Computed values

## SrPdCuSb2 (space group No. 129)
DFT (r2SCAN) results
energy width ΔE of the hyperbolic window: 0.00 eV
average interband ε₂ between 800 and 2500 nm: 34

## Na2Si2O5 (space group Pbcn)
r²SCAN shifted to the HSE06 gap results
direct absorption onset at α = 1 μm⁻¹: 6.71 eV
theoretical absorption edge offset above Eg: 0.38 eV
direct absorption onset at α = 10 μm⁻¹: 8.11 eV
coefficient of direct absorption for 589 nm light: 0.00 per μm
ideal solar cell efficiency η (thickness L = 0.5 μm, direct absorption): 0.0 %

## SrAg2CoF8 (space group No. 1)
r²SCAN+U shifted to the HSE06 gap results
long-wavelength refractive index: 1.78
high-frequency relative permittivity: 3.18
RI at 589 nm: 2.14
long-wavelength birefringence: 0.185
589 nm birefringence: 0.566
direct absorption onset at α = 1 μm⁻¹: 2.17 eV

## C20H12CuN2O4 (space group No. 15)
r²SCAN+rVV10 results
hole eff. mass (4° from [101]): 46 m_e

## Y2Hf3Si4 (space group No. 14)
DFT (r2SCAN) results
theoretical bandgap: 0.00 eV

## Ni3VSeS3 (space group R3m)
DFT (r2SCAN) results
Ni 3d partial density of states at the Fermi level per eV per Ni atom: 0.57
V 3d partial density of states at the Fermi level per eV per V atom: 0.23
Se 4p partial density of states at the Fermi level per eV per Se atom: 0.15
S 3p partial density of states at the Fermi level per eV per S atom: 0.12

## Bi4Se2S (space group No. 166)
r²SCAN+rVV10 results
ε2 at 3 eV excluding the intraband (Drude) term: 27
ε2 at 5 eV excluding the intraband (Drude) term: 4.9

## Ca5MnS6 (space group No. 12)
DFT (r2SCAN) results
Bader volume averaged over Ca sites: 13.1 Å³
Bader volume averaged over Mn sites: 12.8 Å³
Bader volume averaged over S sites: 31.2 Å³

## CaMoRuP2 (space group I-4m2)
DFT (r2SCAN) results
unscreened Drude plasma frequency ħω_p: 3.10 eV
lowest of the three principal unscreened plasma energies: 1.68 eV
position of the lowest plasmon resonance: 19.82 eV
solar-weighted absorptance of an optically thick sample: 51 %
VLT (10 nm film): 36 %
energy width ΔE of the hyperbolic window: 0.00 eV

## TaFe4Pt (space group No. 216)
r²SCAN with spin–orbit coupling results
orbital magnetic moment of tantalum with spins along the a axis: -0.065 Bohr magnetons
orbital magnetic moment of iron with spins along the a axis: 0.069 Bohr magnetons
orbital magnetic moment of platinum with spins along the a axis: 0.087 Bohr magnetons

## KDyMgBr6 (space group No. 163)
hybrid DFT (HSE06) results
remark: 4f levels left out
theoretical lowest direct bandgap: 5.61 eV

## LaRuPO (space group No. 129)
DFT (r2SCAN) results
magnitude of the Ru quadrupole coupling constant: 57.0 MHz
highest-frequency Ru NQR line: 17.1 MHz
electric field gradient Vzz at P: -2.63 ×10²¹ V/m²
P quadrupolar asymmetry parameter ηQ: 0.00
electric field gradient Vzz at O: 0.81 ×10²¹ V/m²
O quadrupolar asymmetry parameter ηQ: 0.00